Simulation summary

rev-vdW-DF2 run on bare Rh(111), ordered monolayer of C6H6O (R-OH → RO* + ½ H2, R = phenyl), 4.02 molecules per nm², 2 per cell (remark: this kind of calculation missed its lab check; such tilts were far too large; a ring has leant over, and binds through its carbons) finished: mean polar angle of the tail axes w.r.t. the surface normal = 59.5 degrees
HISS run on N vacancy with added H and F near the interface of Si3N4 on Si(001), 0.1 Å into the Si from interface 1 (remark: one site in one model; not checked against measurements) finished: passivation reaction energy (exothermic negative), exchanging atoms with H2 and F2 gas molecules, Fermi level at mid-gap of silicon = -6.01 eV, passivation reaction energy (negative if exothermic) from HF (Fermi level at mid-gap of Si) = -2.97 eV
DD-PBE0 on HSE06 geometries run on wurtzite gallium nitride, complex of As on the N site and Mn on the Ga site, charge +1, spin 3/2, about Cs symmetry, nucleus: Ga with 4 N at 1.94 to 1.98 Å, 3.29 Å from the atom with the most spin, mean of 2 alike (remark: the isotropic part lacks core polarization) finished: isotropic hf interaction constant a of ⁶⁹Ga = 29.7 MHz, dipolar hyperfine coupling T(⁶⁹Ga) (A∥ = A_iso + 2T) = 1.73 MHz
PBEsol on HSE06 geometries run on diamond cubic silicon [Fd-3m], complex of a Se substitutional and a Sn substitutional, charge +1, spin 1/2, about C3v symmetry (remark: probably depends on the cell's size) finished: N↑ − N↓ summed over all Se atoms = 0.04 electrons, N↑ − N↓ summed over all Si atoms = 0.91 electrons, N↑ − N↓ summed over all Sn atoms = 0.05 electrons
HSE run on missing O atom near the Si(001) interface with nitrided SiO2, 2.7 Å into the amorphous SiO2 from interface 1, at a site bonded to 2 Si (remark: one site in one model; one charge is only metastable; this method missed its lab check; includes rebonding) finished: vertical transition level relative to the Si valence band maximum, q = +2 → +1 = 0.24 eV, energy gained by relaxing the defect in charge state +1 from the geometry of charge state +2 = 1.45 eV, mass-weighted distortion ΔQ (+2/+1) = 11.3 amu^½ Å
optB88-vdW//rev-vdW-DF2 run on Ti(CH3)2Cp2 adsorbed on Si-terminated C54-TiSi2(111) precovered with 3.9 N(CH3)2 per nm², 1.82 nm² cell (remark: the same calculation in rev-vdW-DF2 missed its lab check on clean surfaces; the search may have missed a lower arrangement of the layer) finished: surface binding energy of the adsorbate, E_b (negative if bound) = -0.77 eV, E_ads − E_ads(clean surface), positive if weaker = 0.04 eV
HSE run on diamond (carbon), complex of a S substitutional and a native C interstitial, charge +1, spin 1/2, about C1 symmetry, nucleus: C with 4 C at 1.47 to 1.60 Å, 2.16 Å from the atom with the most spin finished: carbon-13 contact hyperfine coupling = 67.8 MHz, ¹³C anisotropic hyperfine parameter b (A∥ = a + 2b) = 5.77 MHz, net spin within the atom's Voronoi cell = 0.044 electrons, s contribution to the site's PAW-sphere spin magnetisation = 0.009 electrons, p-projected spin magnetization within the atom's PAW sphere = 0.025 electrons
RPBE run on Si diffusion along the Σ7 (21-30)[0001] symmetric tilt grain boundary in hcp Ru (remark: the same calculation in r2SCAN missed its lab check) finished: solute segregation energy from the preferred site in bulk ruthenium (negative for binding) = -1.31 eV
r2SCAN+rVV10 run on octafluorocyclobutane adsorbed on hydroxylated wurtzite ZnO(0001), with 5.6 bridging OH per nm², coverage 0.92 per nm², intact (remark: the slab has an unscreened polarization field) finished: surface distortion energy = 0.02 eV, adsorbate preparation energy = 0.02 eV, interaction term of the adsorption energy, with adsorbate and surface in their deformed geometries = -0.61 eV, E_c^nl contribution to E_ads = -0.38 eV
r2SCAN ΔSCF on r2SCAN+rVV10 geometries run on hydroxylated h-La2O3(0001) with 10.0 OH nm⁻², N atom (in C6H16N2Zr; bonded to 2 C and Zr; accepting an H bond from O; one of 2 alike) of the adsorbed product of the step O-H* + O-Zr(NEtMe)3* → (O)2Zr(NEtMe)2* + HNEtMe (earlier: Zr(NEtMe)4 binds at O-H and loses NEtMe as HNEtMe), coverage 0.83 per nm² (remark: its lab check passed, but had no case like this; one of several forms of this termination; the surface is metastable, as it has a lower form; the product may have lower forms; a little less sure, as it converged slowly) finished: N 1s BE (vs. E_vac of the adsorbate-free surface, one-point calibration to experiment) = 400.77 eV
r2SCAN+rVV10 run on hydroxylated m-HfO2(-111) with 2.3 terminal and 2.3 bridging OH groups per nm², band of the Hf-F stretch of F bonded to Hf and Mo (one mode per cell) at the reacting site after the step O-MoF5* + H2O → O-MoF4(OH)* + HF (earlier: MoF6 binds at O-H and loses F as HF), 1.3 nm² cell (remark: such values missed their lab check in r2SCAN+rVV10; other bonds also changed, which the equation doesn't show; the product may have lower forms; less sure, as it couples to atoms that were held) finished: band position (harmonic approximation) = 443 cm⁻¹, harmonic wavenumber after deuteration (H → D) = 443 cm⁻¹
LAK on r2SCAN geometries run on a-InGaO (In:Ga = 1:5), Ga atom (bonded to 4 O; to 5 O without the defect; 3.10 Å from the defect) at interstitial H (charge -1; as a hydroxyl; nearest metals Ga at 2.3 Å, Ga at 2.6 Å, In at 2.7 Å, Ga at 2.8 Å and Ga at 3.1 Å) (remark: such values missed their lab check; a learned potential made the glass; metals trap two of the electrons, and in HSE06 such forms are almost never as stable as charge +1) finished: NQCC C_Q for Ga-71 = 18.5 MHz
r²SCAN run on a-InZnO (In:Zn = 5:1), In atom (bonded to 6 O; 3.60 Å from the defect) at an O vacancy (charge +2; the missing O was bonded to 3 In; nearest metals In at 2.3 Å, In at 2.5 Å, In at 3.2 Å, In at 3.6 Å and In at 3.7 Å) (remark: not checked against measurements; a learned potential made the glass; includes a lasting rearrangement of the glass; without the cell's charged background, about 0.2 eV higher per unit of positive charge; with the core hole its sign may differ) finished: initial-state contribution to the In 1s binding energy shift from the average over In atoms in the defect-free film = -0.17 eV, In 1s BE shift (initial state only, same atom, defective minus pristine) = 0.06 eV
harmonic transition-state theory on RPBE//rev-vdW-DF2 run on the reaction H2* → 2 H* on Al-terminated Al3Ta(110) precovered with 10.0 C per nm², 1.4 nm² cell (remark: the surface itself rearranges; the layer rearranges into a lower form than its reference; counts from the reactant's rearranged layer; may include a further rebuilding of the surface; a lower path may have been missed) finished: log10 k_fwd (s⁻¹) at 200 °C = 5.2, log10 k_fwd (s⁻¹) at 300 °C = 6.0, log10 k_fwd (s⁻¹) at 400 °C = 6.5
RPBE on r2SCAN geometries run on Ta2N [P-31m], interstitial Os (remark: not checked against measurements) finished: solution energy of Os relative to bulk Os = 6.04 eV
r2SCAN on PBEsol geometries run on tungsten [Im-3m], randomly distributed substitutional Hf on W sites, 3.0 per 100 lattice sites finished: density of states at the Fermi level = 0.39 states/(eV atom)
harmonic transition-state theory on r2SCAN+rVV10//rev-vdW-DF2 run on CH2NC* → CH2* + CN* on Si-terminated Mo5Si3(110) (remark: the same calculation in rev-vdW-DF2 missed its lab check on barriers) finished: log10 k_fwd (s⁻¹) at 200 °C = 0.8, log10 k_fwd (s⁻¹) at 300 °C = 2.8, log10 k_fwd (s⁻¹) at 400 °C = 4.2, log10 of the reverse reaction rate per site in s⁻¹ at unit coverages and 300 °C = -2.7
r2SCAN-D4/SMD//B3LYP-D4 run on Si-Ge bond oxidation in an aqueous medium with ClO⁻ as the oxidant (SiGe represented by a SiH3-GeH3 cluster), 3 further explicit waters, etchant at 1 mol/L, one-step oxidation (remark: this method missed its lab check; the change with temperature is unreliable; only the oxidant's O transfer was searched, and its Cl transfer may be much faster; ωB97M-V's barriers for Ge and SiGe are far above those from measured etch rates) finished: log10 k (Eyring, per bond, k in s⁻¹, 80 °C, 1 M etchant) = 6.7
rev-vdW-DF2//r2SCAN+rVV10 run on clean Si(001)-2×1, with its top layer of Ge, reaction Al (second layer) + Ge (top layer) → Al (top layer) + Ge (second layer) (direct exchange between the top two layers; the two bonded atoms swap places directly, with no adatom or vacancy to help), 2.36 nm² cell (remark: not checked against measurements; the reference surface relaxed to a lower form) finished: reaction energy to the product at the most stable site found = -0.30 eV
r²SCAN run on c-boron nitride, migration of the Cr interstitial, path: the lowest for long-range travel, charge +2 (remark: it may have changed its form; not checked against measurements) finished: migration energy at -1% strain under uniaxial stress along [110], most favorable orientation = 2.322 eV
HSE06-D3(BJ)//r2SCAN+rVV10 run on Ge(111) with a monolayer of H (one on each outermost Ge atom), etch step (*Ge)GeH2Cl + HF(g) → *GeH + GeH2ClF(g) (HF breaking the last Ge-Ge back bond), 1.25 nm² cell (remark: not checked against measurements) finished: binding energy of the reactant to the surface (negative if bound) = -0.28 eV, net energy change from isolated reactants to isolated products = 0.36 eV, energy of reaction from infinitely separated reactants to surface-bound products prior to desorption = 0.08 eV, desorption energy of the gas-phase product = 0.27 eV
DFT-LDA run on HfO2:Ca (Pca2₁, 6.25% cation-site substitution, 3.12% of O sites vacant for charge balance), (111) film at -2% biaxial strain, one quasi-random Hf30Ca2O62 cell, uniform polarization reversal with the polar and spacer layers swapping roles (remark: the same calculation in r2SCAN+rVV10 missed its lab check; real films switch at far lower fields) finished: forward-switching intrinsic E_c, from the steepest gradient of the energy–polarization path = 11.1 MV/cm, ideal coercive field from the steepest point of the switching energy profile, backward = 6.0 MV/cm
r2SCAN with semicore states run on amorphous In-Ga-Zn-O (In:Ga:Zn = 2:3:1), Ga atom (bonded to 4 O at 1.86 to 1.90 Å), defect-free, quenched sample 5 (remark: such values missed their lab check; a learned potential made the glass; the sign means little, as η is near 1) finished: NQCC C_Q for Ga-71 = 14.2 MHz
r²SCAN run on amorphous In-Ga-Zn-O (In:Ga:Zn = 10:1:1), O atom (bonded to 3 In and 1 Zn; 2.98 Å from the defect) at interstitial H (charge +1; as a hydroxyl; nearest metals In at 2.6 Å, Ga at 2.7 Å, In at 2.7 Å, In at 3.3 Å and In at 3.4 Å) (remark: such values missed their lab check; a learned potential made the glass; includes a lasting rearrangement of the glass) finished: ¹⁷O quadrupole coupling constant (C_Q) = -4.25 MHz, EFG asymmetry parameter η = 0.15
HSE run on rutile SnO2 [P42/mnm], Ru on Sn's site, charge 0, spin 1, about D2h symmetry, nucleus: Sn with 6 O at 2.06 to 2.07 Å, 3.7 Å from the atom with the most spin, mean of 4 alike (remark: the isotropic part lacks core polarization) finished: isotropic component of the tin-119 hyperfine tensor = 14.8 MHz, anisotropic ¹¹⁹Sn hyperfine coupling constant b (A∥ = a + 2b) = 0.46 MHz
PW6B95-D3(BJ)//ωB97X-D3(BJ) run on product complex of the gas-phase protolysis MoF6 + CH3C(O)OH → Mo(CH3C(O)O)F5 + HF, singlet (remark: not checked against measurements) finished: relative enthalpy at 298 K (vs. separated reactants) = -1.7 kJ/mol
harmonic transition-state theory on r2SCAN+rVV10//rev-vdW-DF2 run on reaction Ir(EtCp)(chd)* → Ir(chd)* + (EtCp)* on Ir(211) precovered with 7.7 NH per nm², 1.82 nm² cell, chd: 1,3-cyclohexadiene (remark: the same calculation in rev-vdW-DF2 missed its lab check on clean surfaces' barriers; an adsorbate's ring lies on the surface, and has nearly left its metal; may be too fast, as any rise to the separated fragments isn't counted) finished: log10 k_fwd (s⁻¹) at 200 °C = 9.4, log10 k_fwd (s⁻¹) at 300 °C = 10.2, log10 k_fwd (s⁻¹) at 400 °C = 10.7
r²SCAN run on a-GaZnO (Ga:Zn = 1:2), Zn atom (bonded to 4 O; 3.76 Å from the defect) at an O vacancy with one H 2.6 Å away (charge -1; as H on metal; the missing O was bonded to 4 Zn; the metals nearest to the vacant site are Zn at 1.5 Å, Zn at 1.6 Å, Zn at 1.8 Å, Zn at 2.1 Å and Zn at 3.5 Å) (remark: such values missed their lab check; a learned potential made the glass; metals trap two of the electrons, and in HSE06 such forms are almost never as stable as charge +1) finished: QCC C_Q for Zn-67 = 16.2 MHz, EFG asymmetry parameter η = 0.58
r²SCAN run on amorphous In-Ga-Zn-O (In:Ga:Zn = 3:2:1), In atom (bonded to 6 O; 2.56 Å from the defect) at interstitial H (charge -1; as a hydroxyl; nearest metals In at 2.6 Å, Ga at 2.6 Å, In at 2.6 Å, In at 2.6 Å and Ga at 2.9 Å) (remark: such values missed their lab check, which had only other elements; a learned potential made the glass; it may ionize in a larger cell; metals trap two of the electrons, and in HSE06 such forms are almost never as stable as charge +1) finished: C_Q(¹¹⁵In) = 234 MHz, EFG asymmetry parameter η = 0.13
rev-vdW-DF2//r2SCAN+rVV10 run on otherwise clean Ge(111)-2×2 with adatoms, reaction F* + H* → HF(g) (recombinative desorption) at an adatom and the nearest rest atom (Ge-F and Sn-H), 1.66 nm² cell (remark: r2SCAN+rVV10 missed its lab check on barriers) finished: E_act = 0.94 eV, activation energy of the reverse reaction starting from the adsorbed products = 0.68 eV
HSE06 on r2SCAN geometries run on amorphous In-Ga-Zn-O (In:Ga:Zn = 4:1:1), O atom (bonded to 1 In, 1 Ga and 1 Zn; 2.94 Å from the defect) at an O vacancy (charge +2; the missing O was bonded to 2 In and 1 Zn; nearest metals Zn at 1.9 Å, In at 1.9 Å, In at 2.3 Å, In at 3.1 Å and In at 3.2 Å) (remark: such values missed their lab check; a learned potential made the glass) finished: ¹⁷O quadrupole coupling constant (C_Q) = 6.13 MHz
RPBE//rev-vdW-DF2 run on Ti(CH3)Cl3 adsorbed on Al-terminated γ-TiAl(110) precovered with 6.6 C2H5 per nm², 1.37 nm² cell (remark: the same calculation in rev-vdW-DF2 missed its lab check on clean surfaces; the surface itself rearranges; an adsorbed state may be short-lived; may include a further rebuilding of the surface; it binds differently on the clean surface) finished: E_ads − E_ads(clean surface), positive if weaker = 1.40 eV